Simulation summary

Crystal	Space group	System	Theory	Remark	Result
Al1 Cd1 Sb1 Se1	R3m	-	PET-OMAD-S (machine-learned potential)	-	elastic constant C44 17.80 GPa; isotropic Poisson ratio (VRH) 0.318; aggregate compressional wave velocity VP 3.954 km s⁻¹; shear sound speed (polycrystalline) 2.042 km s⁻¹; Debye temperature derived from elastic moduli 222.9 K
Lu	P63/mmc	-	PET-OMat-S (machine-learned potential)	without LO-TO splitting	highest-frequency Γ mode without LO–TO splitting 114 cm^-1
WMo	C2/m	on the lattice of TaMo	DFT (r2SCAN)	-	average nearest-neighbor distance 2.758 Å; average nearest-neighbor distance at the 14-coordinate W site 2.975 Å
Mg5 Pd1 Sn1	P4/mmm	-	PET-OMat-S (machine-learned potential)	-	mean atomic volume 21.6 Å3/atom